First-principles data

[PBEsol] cubic K2ZrTeO6 (#225): bulk modulus = 164 GPa
[PET-OMat-S (machine-learned potential)] tetragonal Rb2AuCl (#123): bulk modulus = 14 GPa
[PBEsol] orthorhombic Nb11Fe (#71): bulk modulus = 189 GPa
[PET-OMat-S+D3(BJ) (machine-learned potential)] monoclinic ScInY2N4 (#12): bulk modulus = 168 GPa
[MACE-MPA-0 (machine-learned potential)] LiZn2GaO4 (I-42m): bulk modulus = 110 GPa
[HSE06] tetragonal ZrVGa (#139): bulk modulus = 144 GPa
[PET-MAD-S 1.6 (machine-learned potential)] Th4N4Br3Cl (I4mm): bulk modulus = 56 GPa
[PBEsol] tetragonal Ag2HgSbTe4 (#121): bulk modulus = 44 GPa
[PET-OMAD-S (machine-learned potential)] Mo2IrCuAl2 (F222): bulk modulus = 196 GPa
[PBEsol] monoclinic Fr2Ag5AuS4 (#12): bulk modulus = 13 GPa
[PBEsol] orthorhombic Hf2Ta2CN3 (#65): bulk modulus = 300 GPa
[PBEsol] orthorhombic La2AgAu3Si4 (#21): bulk modulus = 119 GPa
[PBEsol] cubic Ba3AsBr3 (#221): bulk modulus = 29 GPa
[PBEsol] monoclinic Y2ScCu2AgO6 (#5): bulk modulus = 129 GPa
[r2SCAN] orthorhombic YCuSnS3 (#40): bulk modulus = 43 GPa
[PBEsol] rhombohedral Ga3AlPSb3 (#160): bulk modulus = 57 GPa
[PBEsol] hexagonal Sc2NS (#194): bulk modulus = 152 GPa
[PBEsol] rhombohedral BaPt2In (#166): bulk modulus = 63 GPa
[PET-OMat-S (machine-learned potential)] monoclinic LiTlSSe (#9): bulk modulus = 30 GPa
[SevenNet-l3i5 (machine-learned potential)] orthorhombic ordered Mg0.75Hg0.25S (#65) (remark: doubtful: the cell is unstable against strain in DFT): bulk modulus = 74 GPa
[PBEsol] cubic Pt2Al (#225): bulk modulus = 191 GPa
[r2SCAN] cubic Pb (#225): bulk modulus = 44 GPa; vs experiment: bulk modulus 41 GPa
[PBEsol] YScInGa (F-43m): bulk modulus = 71 GPa
[r2SCAN] orthorhombic Ga2Al2As3Bi (#35): bulk modulus = 64 GPa